First-principles data

At the r2SCANh, of the electrons alone, at long wavelengths level, LiTaOF₄ in P4/n, No. 85 shows a birefringence of 0.268 and a refr. index of 1.565.
At the r2SCANh, of the electrons alone, at long wavelengths level, BaTi₂O₃F₄ in C2/m, No. 12 shows a birefringence of 0.199 and a refr. index of 1.876.
According to r2SCANh, of the electrons alone, at long wavelengths, Zn₂IBr₅ in C2, No. 5 has a birefringence of 0.435 and a refr. index of 1.837.
According to r2SCAN+U, of the electrons alone, at long wavelengths, monoclinic WO₃ in P2₁/c, No. 14 has a birefringence of 0.271 and a refr. index of 2.291. Experimentally, it has a size of the birefringence of 0.42 (single crystal, 298 K, maximum birefringence, modified Chaulnes method) and a refractive index of 2.3.
At the HSE06+D3, of the electrons alone, at long wavelengths level, Sb₈Se₃S₉ in P1̄, No. 2 shows a birefringence of 0.797 and a refr. index of 3.583.
According to r2SCAN, of the electrons alone, at long wavelengths, Cs₂HfWB₂O₉ in Pna2₁, No. 33 has a birefringence of 0.018 and a refr. index of 1.640.
According to r2SCAN+U, of the electrons alone, at long wavelengths, V₂Mo₃O₁₄ in Pna2₁, No. 33 has a birefringence of 0.094 and a refr. index of 2.289.
At the HSE06, on the structure from r2SCAN+U, of the electrons alone, at long wavelengths level, FeB₂O₄ in I4̄, No. 82 shows a birefringence of 0.072 and a refr. index of 1.827.
According to r2SCANh, of the electrons alone, at long wavelengths, KAgS in Cmcm, No. 63 has a birefringence of 0.289 and a refr. index of 2.016.
At the r2SCANh, of the electrons alone, at long wavelengths level, BaTiOF₄ in C2, No. 5 shows a birefringence of 0.189 and a refr. index of 1.650.
At the r2SCAN, of the electrons alone, at long wavelengths level, AgIn₂AlO₅ in P6̄m2, No. 187 shows a birefringence of 0.083 and a refr. index of 2.087.
At the r2SCAN, of the electrons alone, at long wavelengths level, Si₃C₄ in Pna2₁, No. 33 shows a birefringence of 0.863 and a refr. index of 3.095.
According to HSE06, of the electrons alone, at long wavelengths, La₂Th₃O₉ in I4̄m2, No. 119 has a birefringence of 0.036 and a refr. index of 2.019.
According to r2SCANh, of the electrons alone, at long wavelengths, Ge3Si in P-4m2 has a birefringence of 0.005 and a refr. index of 3.683.
At the PBE0, of the electrons alone, at long wavelengths level, LuBO₃ in P6₃/m, No. 176 shows a birefringence of 0.011 and a refr. index of 1.643.
At the HSE06, of the electrons alone, at long wavelengths level, MoO₂ in P31m, No. 157 shows a birefringence of 1.104 and a refr. index of 2.315.
At the r2SCAN, of the electrons alone, at long wavelengths level, Zn(OH)₂·H₂O in Cc, No. 9 shows a birefringence of 0.027 and a refr. index of 1.586.
According to r2SCANh, of the electrons alone, at long wavelengths, Li2Sr4(O2)5 in C2/m has a birefringence of 0.110 and a refr. index of 1.703.
According to r2SCANh, of the electrons alone, at long wavelengths, MgGaON in Pca2₁, No. 29 has a birefringence of 0.102 and a refr. index of 1.966.
According to r2SCAN, of the electrons alone, at long wavelengths, Mg4SnW2O12 in R-3 has a birefringence of 0.043 and a refr. index of 2.090.
According to PBE0, of the electrons alone, at long wavelengths, BaSrTiSnO6 in F-43m has a birefringence of 0.000 and a refr. index of 2.083.
According to r2SCAN, of the electrons alone, at long wavelengths, Pb₇Sb₂F₂₀ in C2/m, No. 12 has a birefringence of 0.041 and a refr. index of 1.783.
At the HSE06+D3, of the electrons alone, at long wavelengths level, P₂Te₂S in R3̄m, No. 166 shows a birefringence of 2.546 and a refr. index of 6.598.
According to r2SCANh, of the electrons alone, at long wavelengths, Li2TiMoO6 in R3 has a birefringence of 0.124 and a refr. index of 2.230.